We ran r2SCAN+rVV10 on SiHMe3 adsorbed on bare monoclinic HfO2(-111) (not dissociated, surface concentration 0.76E14 cm-2) (remark: not checked against measurements) and found that its Ead (negative values indicate attraction to the surface) is -0.92 eV.

When HfF4 adsorbed on Si(100)-(2×1) with one OH and one H per dimer, all OH on the same side of the row (not dissociated, surface concentration 0.85E14 cm-2) is calculated with ωB97M-V//r2SCAN+rVV10 (remark: not checked against measurements), the Ead (negative values indicate attraction to the surface) is -1.65 eV.

We ran rev-vdW-DF2 on W(NtBu)2(NMe2)2 adsorbed on bare Cu(111) (coverage 0.67 per nm², intact) (remark: the same calculation in r2SCAN+rVV10 missed its lab check) and found that its Ead (negative values indicate attraction to the surface) is -1.20 eV.

When Ru(chd)(CO)3 adsorbed on Ru(10-15) (chd: 1,3-cyclohexadiene) is calculated with optB88-vdW//rev-vdW-DF2 (remark: the same calculation in rev-vdW-DF2 missed its lab check; some starts fell apart, so it may be short-lived), the adsorption energy, with more negative values meaning stronger binding is -3.80 eV and the formation energy ΔEf with respect to solid ruthenium and gaseous CH4, H2O and H2 is 7.89 eV.

When CH2CHCHCH2 adsorbed on Si-terminated tetragonal MoSi2(112) is calculated with r2SCAN+rVV10//rev-vdW-DF2 (remark: the same calculation in rev-vdW-DF2 missed its lab check), the adsorption energy, with more negative values meaning stronger binding is -2.48 eV and the formation energy (reference species: CH4(g), H2(g)) is 2.87 eV.

We ran HSE06-D3//r2SCAN+rVV10 on BCl3/a-SiO2 (4.1 F nm⁻²) (not dissociated, surface concentration 0.69E14 cm-2) (remark: not checked against measurements; one small patch, and a learned potential made the glass; the surface is metastable, as it has a lower form; at best metastable, as a reacted form is lower in r2SCAN+rVV10) and found that its Ead (negative values indicate attraction to the surface) is -0.55 eV.

When Ta(NMe2)5 adsorbed on hydroxylated anatase TiO2(001), with 4.7 terminal OH per nm² (not dissociated, surface concentration 0.78E14 cm-2) is calculated with r2SCAN+rVV10 (remark: not checked against measurements; the gap nearly closes, so it's sensitive to the cell and method; the real surface's reconstruction is left out; at best metastable, as a reacted form is lower in r2SCAN+rVV10), the Ead (negative values indicate attraction to the surface) is -0.91 eV.

When InMe3 adsorbed on amorphous Si3N4 with 4.3 NH2 and 4.3 NH per nm² (not dissociated, surface concentration 0.86E14 cm-2) is calculated with ωB97M-V//r2SCAN+rVV10 (remark: not checked against measurements; one small patch, and a learned potential made the glass; the surface is metastable, as it has a lower form; at best metastable, as a reacted form is lower in r2SCAN+rVV10), the Ead (negative values indicate attraction to the surface) is -1.27 eV.

We ran RPBE-D3//r2SCAN+rVV10 on W(NtBu)2(NMe2)2 adsorbed on hydroxylated α-Al2O3(0001), with 15.3 bridging OH per nm² (not dissociated, surface concentration 0.73E14 cm-2) (remark: not checked against measurements) and found that its Ead (negative values indicate attraction to the surface) is -1.16 eV.

When Pt(MeCp)Me3 adsorbed on bare CoSi2(111), ending in a Si-Co-Si trilayer (coverage 0.91 per nm², intact) is calculated with rev-vdW-DF2 (remark: not checked against measurements), the Ead (negative values indicate attraction to the surface) is -0.69 eV.

When CH3CH2CH3/NiSi(111) with mixed Ni/Si termination is calculated with r2SCAN+rVV10//rev-vdW-DF2 (remark: the same calculation in rev-vdW-DF2 missed its lab check), the adsorption energy, with more negative values meaning stronger binding is -0.36 eV and the formation energy (reference species: CH4(g), H2(g)) is 1.15 eV.

When SiCl4 adsorbed on bare Ta(110) (coverage 0.81 per nm², intact) is calculated with vdW-DF2 (remark: the same calculation in r2SCAN+rVV10 missed its lab check; at best metastable, as a reacted form is lower in r2SCAN+rVV10), the Ead (negative values indicate attraction to the surface) is -0.34 eV.

When GaMe3 adsorbed on bare monoclinic ZrO2(-111) (not dissociated, surface concentration 0.75E14 cm-2) is calculated with r2SCAN+rVV10 (remark: not checked against measurements), the Ead (negative values indicate attraction to the surface) is -1.57 eV.

When acetylacetone (enol) adsorbed on fluorinated β-Ga2O3(010), with 2.9 terminal F and 8.7 bridging F per nm² (coverage 0.73 per nm², intact) is calculated with HSE06-D3//r2SCAN+rVV10 (remark: not checked against measurements; the surface is metastable, as it has a lower form), the Ead (negative values indicate attraction to the surface) is -1.89 eV.

We ran rev-vdW-DF2//r2SCAN+rVV10 on NH2 adsorbed on Ge(100)-(2×1), with one Cl on each dimer atom (coverage 0.78 per nm², intact) (remark: not checked against measurements; at best metastable, as a reacted form is lower in r2SCAN+rVV10; a bond of the surface opens) and found that its Ead (negative values indicate attraction to the surface) is -1.73 eV.

When adsorbed F atom on F-precovered Mo(110), precoverage 7.1 × 10¹⁴ cm⁻² (1.12 nm² of surface per periodic cell) is calculated with optB88-vdW//rev-vdW-DF2 (remark: the same calculation in rev-vdW-DF2 missed its lab check on clean surfaces; the layer rearranges into a higher form than its reference, and a lower one may exist), the adsorption energy, with more negative values meaning stronger binding is -4.86 eV and the weakening of adsorption relative to the clean surface (positive if weaker) is 0.32 eV.

We ran ωB97M-V//r2SCAN+rVV10 on H2S adsorbed on bare bixbyite In2O3(111) (coverage 0.56 per nm², intact) (remark: not checked against measurements; at best metastable, as a reacted form is lower in r2SCAN+rVV10) and found that its Ead (negative values indicate attraction to the surface) is -0.64 eV.

We ran rev-vdW-DF2 on atomic N adsorbed on bare Ir(111) (coverage 0.98 per nm²) (remark: the same calculation in r2SCAN+rVV10 missed its lab check) and found that its Ead (negative values indicate attraction to the surface) is -5.37 eV and its adsorption energy E_ads, with ½ E(N2) as the adsorbate reference is -0.22 eV.

When H2O on defective single-layer MoS2 (unsupported), with 1 in 16 S sites of the top S layer vacant (not dissociated, surface concentration 0.72E14 cm-2) is calculated with rev-vdW-DF2//r2SCAN+rVV10 (remark: not checked against measurements), the Ead (negative values indicate attraction to the surface) is -0.18 eV.

We ran HSE06-D3//r2SCAN+rVV10 on SiMe3(NMe2) adsorbed on bare Cu2O(111) (not dissociated, surface concentration 0.81E14 cm-2) (remark: not checked against measurements; the surface is metastable, as it has a lower form) and found that its Ead (negative values indicate attraction to the surface) is -1.92 eV.

We ran RPBE//rev-vdW-DF2 on W(110) with adsorbed HCl (remark: the same calculation in rev-vdW-DF2 missed its lab check) and found that its adsorption energy, with more negative values meaning stronger binding is 0.07 eV.

We ran r2SCAN+rVV10 on CO2 on the bare platinum (111) surface (not dissociated, surface concentration 0.94E14 cm-2) (remark: this method missed its lab check) and found that its Ead (negative values indicate attraction to the surface) is -0.27 eV.

When C2H6 adsorbed on N-terminated ε-TaN(10-11) is calculated with rev-vdW-DF2 (remark: this method missed its lab check), the adsorption energy, with more negative values meaning stronger binding is -0.58 eV and the formation energy (reference species: CH4(g), H2(g)) is 0.14 eV.

When HMe-amd adsorbed on Si-terminated NiSi2(111) (HMe-amd: N,N'-dimethylacetamidine) is calculated with r2SCAN+rVV10//rev-vdW-DF2 (remark: the same calculation in rev-vdW-DF2 missed its lab check), the adsorption energy, with more negative values meaning stronger binding is -1.63 eV and the energy of formation from CH4(g), NH3(g) and H2(g) is 3.51 eV.